YAu (space group Cmcm), relaxed using the r2SCAN functional, a the shortest axis and b the longest | LAK | a-axis ρ₀λ figure of merit in the constant-mean-free-path approximation 14.0 ×10⁻¹⁶ Ω m² | ρ₀λ product along b (constant mean free path approximation) 18.0 ×10⁻¹⁶ Ω m² | ρ₀λ product along c (constant mean free path approximation) 15.4 ×10⁻¹⁶ Ω m² | resistivity times electron mean free path (same λ for all states, from the directional mean of the conductivity) 15.6 ×10⁻¹⁶ Ω m²
LiPdH (space group P4/mmm), cell and coordinates from the r²SCAN meta-GGA | r²SCAN | a-axis ρ₀λ figure of merit in the constant-mean-free-path approximation 14.9 ×10⁻¹⁶ Ω m² | ρ₀λ product along c (constant mean free path approximation) 14.6 ×10⁻¹⁶ Ω m² | resistivity times electron mean free path (same λ for all states, from the directional mean of the conductivity) 14.8 ×10⁻¹⁶ Ω m²
LaPd2Si2 (space group I4/mmm), cell and coordinates from the r²SCAN meta-GGA | LAK | a-axis ρ₀λ figure of merit in the constant-mean-free-path approximation 15.5 ×10⁻¹⁶ Ω m² | ρ₀λ product along c (constant mean free path approximation) 8.57 ×10⁻¹⁶ Ω m² | resistivity times electron mean free path (same λ for all states, from the directional mean of the conductivity) 12.2 ×10⁻¹⁶ Ω m²
BaIr2In9 (space group P6/mmm), cell and coordinates from the r²SCAN meta-GGA | LAK | a-axis ρ₀λ figure of merit in the constant-mean-free-path approximation 49.2 ×10⁻¹⁶ Ω m² | ρ₀λ product along c (constant mean free path approximation) 34.0 ×10⁻¹⁶ Ω m² | resistivity times electron mean free path (same λ for all states, from the directional mean of the conductivity) 42.8 ×10⁻¹⁶ Ω m²
CaPtP (space group Pmc21), relaxed using the r2SCAN functional, a the shortest axis and b the longest | r2SCAN + spin-orbit coupling (remark: its Fermi surface is small, so slight doping could change this greatly; it has a gap, or nearly one, in some functional, so may be no metal) | a-axis ρ₀λ figure of merit in the constant-mean-free-path approximation 209 ×10⁻¹⁶ Ω m² | ρ₀λ product along b (constant mean free path approximation) 210 ×10⁻¹⁶ Ω m² | ρ₀λ product along c (constant mean free path approximation) 434 ×10⁻¹⁶ Ω m² | resistivity times electron mean free path (same λ for all states, from the directional mean of the conductivity) 253 ×10⁻¹⁶ Ω m²
Mg2Rh (space group I4/mmm) | r2SCAN + spin-orbit coupling (remark: not checked against measurements) | a-axis ρ₀λ figure of merit in the constant-mean-free-path approximation 15.0 ×10⁻¹⁶ Ω m² | ρ₀λ product along c (constant mean free path approximation) 10.7 ×10⁻¹⁶ Ω m² | orientation-averaged ρ₀λ figure of merit in the constant-mean-free-path approximation 13.2 ×10⁻¹⁶ Ω m²
Ba3Ge2N2 (space group P21/m), at the r2SCAN equilibrium geometry, lattice constants ordered b < a < c | r2SCAN + spin-orbit coupling (remark: without dispersion, so weakly bound layers or chains may lie too far apart) | resistivity times electron mean free path (same λ for all states, from the directional mean of the conductivity) 56.8 ×10⁻¹⁶ Ω m²
TiPtSi (space group Pnma), at the r2SCAN equilibrium geometry, lattice constants ordered b < a < c | HSE06 | a-axis ρ₀λ figure of merit in the constant-mean-free-path approximation 209 ×10⁻¹⁶ Ω m² | ρ₀λ product along b (constant mean free path approximation) 104 ×10⁻¹⁶ Ω m² | ρ₀λ product along c (constant mean free path approximation) 136 ×10⁻¹⁶ Ω m² | resistivity times electron mean free path (same λ for all states, from the directional mean of the conductivity) 138 ×10⁻¹⁶ Ω m²
LuAuAl (space group P-62m), cell and coordinates from the r²SCAN meta-GGA | r²SCAN | a-axis ρ₀λ figure of merit in the constant-mean-free-path approximation 22.0 ×10⁻¹⁶ Ω m² | ρ₀λ product along c (constant mean free path approximation) 10.8 ×10⁻¹⁶ Ω m² | resistivity times electron mean free path (same λ for all states, from the directional mean of the conductivity) 16.3 ×10⁻¹⁶ Ω m²
Li2CdPb (space group F-43m), r2SCAN structure | r²SCAN (remark: the lattice has imaginary phonons at 295 K in one or more functionals) | resistivity–mean free path product, constant-λ approximation 51.9 ×10⁻¹⁶ Ω m²
NiAs-type IrSb, cell and coordinates from the r²SCAN meta-GGA | LAK (remark: the lattice has imaginary phonons at 295 K in one or more functionals) | a-axis ρ₀λ figure of merit in the constant-mean-free-path approximation 10.1 ×10⁻¹⁶ Ω m² | ρ₀λ product along c (constant mean free path approximation) 10.0 ×10⁻¹⁶ Ω m² | resistivity times electron mean free path (same λ for all states, from the directional mean of the conductivity) 10.1 ×10⁻¹⁶ Ω m²
1T-nickel ditelluride, cell and coordinates from the r²SCAN meta-GGA | r²SCAN (remark: without dispersion, so weakly bound layers or chains may lie too far apart) | a-axis ρ₀λ figure of merit in the constant-mean-free-path approximation 14.9 ×10⁻¹⁶ Ω m² | ρ₀λ product along c (constant mean free path approximation) 15.1 ×10⁻¹⁶ Ω m² | resistivity times electron mean free path (same λ for all states, from the directional mean of the conductivity) 15.0 ×10⁻¹⁶ Ω m²
La2Ru3Ge5 (space group Ibam), r2SCAN structure, axes c < a < b | PBEsol | a-axis ρ₀λ figure of merit in the constant-mean-free-path approximation 69.7 ×10⁻¹⁶ Ω m² | ρ₀λ product along b (constant mean free path approximation) 119 ×10⁻¹⁶ Ω m² | ρ₀λ product along c (constant mean free path approximation) 53.9 ×10⁻¹⁶ Ω m² | resistivity times electron mean free path (same λ for all states, from the directional mean of the conductivity) 72.6 ×10⁻¹⁶ Ω m²
SrCu2Ga (space group R-3m) | r²SCAN (remark: not checked against measurements) | a-axis ρ₀λ figure of merit in the constant-mean-free-path approximation 8.95 ×10⁻¹⁶ Ω m² | ρ₀λ product along c (constant mean free path approximation) 48.4 ×10⁻¹⁶ Ω m² | orientation-averaged ρ₀λ figure of merit in the constant-mean-free-path approximation 12.3 ×10⁻¹⁶ Ω m²
Lu3Ru2Ge3 (space group Cmcm), r²SCAN geometry, a < b < c setting | r²SCAN | a-axis ρ₀λ figure of merit in the constant-mean-free-path approximation 20.7 ×10⁻¹⁶ Ω m² | ρ₀λ product along b (constant mean free path approximation) 41.1 ×10⁻¹⁶ Ω m² | ρ₀λ product along c (constant mean free path approximation) 55.1 ×10⁻¹⁶ Ω m² | resistivity times electron mean free path (same λ for all states, from the directional mean of the conductivity) 33.1 ×10⁻¹⁶ Ω m²
LuPdAl (space group P-62m) | HSE06 (remark: not checked against measurements; the lattice has imaginary phonons at 295 K in one or more functionals) | a-axis ρ₀λ figure of merit in the constant-mean-free-path approximation 17.5 ×10⁻¹⁶ Ω m² | ρ₀λ product along c (constant mean free path approximation) 7.75 ×10⁻¹⁶ Ω m² | orientation-averaged ρ₀λ figure of merit in the constant-mean-free-path approximation 12.3 ×10⁻¹⁶ Ω m²
PtSn4-type IrSn4, relaxed using the r2SCAN functional, c the shortest axis and b the longest | r²SCAN | a-axis ρ₀λ figure of merit in the constant-mean-free-path approximation 17.6 ×10⁻¹⁶ Ω m² | ρ₀λ product along b (constant mean free path approximation) 24.0 ×10⁻¹⁶ Ω m² | ρ₀λ product along c (constant mean free path approximation) 18.2 ×10⁻¹⁶ Ω m² | resistivity times electron mean free path (same λ for all states, from the directional mean of the conductivity) 19.5 ×10⁻¹⁶ Ω m²
YZn12 (space group I4/mmm), cell and coordinates from the r²SCAN meta-GGA | r²SCAN | a-axis ρ₀λ figure of merit in the constant-mean-free-path approximation 20.0 ×10⁻¹⁶ Ω m² | ρ₀λ product along c (constant mean free path approximation) 11.1 ×10⁻¹⁶ Ω m² | resistivity times electron mean free path (same λ for all states, from the directional mean of the conductivity) 15.8 ×10⁻¹⁶ Ω m²
Nb5Se4 (space group I4/m), cell and coordinates from the r²SCAN meta-GGA | r²SCAN | a-axis ρ₀λ figure of merit in the constant-mean-free-path approximation 25.9 ×10⁻¹⁶ Ω m² | ρ₀λ product along c (constant mean free path approximation) 14.6 ×10⁻¹⁶ Ω m² | resistivity times electron mean free path (same λ for all states, from the directional mean of the conductivity) 20.6 ×10⁻¹⁶ Ω m²
BaPtCd2 (space group Cmcm), relaxed using the r2SCAN functional, a the shortest axis and b the longest | r2SCAN + spin-orbit coupling | a-axis ρ₀λ figure of merit in the constant-mean-free-path approximation 15.5 ×10⁻¹⁶ Ω m² | ρ₀λ product along b (constant mean free path approximation) 32.7 ×10⁻¹⁶ Ω m² | ρ₀λ product along c (constant mean free path approximation) 19.7 ×10⁻¹⁶ Ω m² | resistivity times electron mean free path (same λ for all states, from the directional mean of the conductivity) 20.6 ×10⁻¹⁶ Ω m²
Li2PtIn (space group F-43m) | RPBE (remark: not checked against measurements) | resistivity–mean free path product, constant-λ approximation 9.91 ×10⁻¹⁶ Ω m²
Ni2ScAl (space group Fm-3m) | r2SCAN + spin-orbit coupling (remark: not checked against measurements) | resistivity–mean free path product, constant-λ approximation 9.04 ×10⁻¹⁶ Ω m²
YNi2Al3 (space group P6/mmm), cell and coordinates from the r²SCAN meta-GGA | PBEsol | a-axis ρ₀λ figure of merit in the constant-mean-free-path approximation 19.4 ×10⁻¹⁶ Ω m² | ρ₀λ product along c (constant mean free path approximation) 14.1 ×10⁻¹⁶ Ω m² | resistivity times electron mean free path (same λ for all states, from the directional mean of the conductivity) 17.2 ×10⁻¹⁶ Ω m²
V5Si3 (space group I4/mcm), r2SCAN structure | LAK | a-axis ρ₀λ figure of merit in the constant-mean-free-path approximation 28.6 ×10⁻¹⁶ Ω m² | ρ₀λ product along c (constant mean free path approximation) 25.3 ×10⁻¹⁶ Ω m² | resistivity times electron mean free path (same λ for all states, from the directional mean of the conductivity) 27.4 ×10⁻¹⁶ Ω m²